Simulation summary

We ran r²SCAN on HSE06 geometries on a silicon-for-gallium substitution paired with a calcium-for-gallium substitution in wurtzite gallium nitride (charge +1, spin 1/2, about C1 symmetry, nucleus: Ga with 4 N at 1.92 to 1.96 Å, 1.96 Å from the atom with the most spin) and found that its ⁶⁹Ga nuclear quadrupole coupling eQV_zz/h is 18.0 MHz and its Voronoi spin population of the atom is -0.008 electrons.
We ran DD-PBE0 on HSE06 geometries on an iron-for-gallium substitution in monoclinic gallium oxide (charge -1, spin 2, on the Ga site with 6 O at a mean 2.00 Å, about Cs symmetry, nucleus: Ga with 6 O at 1.89 to 2.11 Å, 3.04 Å from the atom with the most spin, mean of 2 alike) and found that its ⁶⁹Ga nuclear quadrupole coupling eQV_zz/h is -8.02 MHz and its Voronoi spin population of the atom is -0.001 electrons.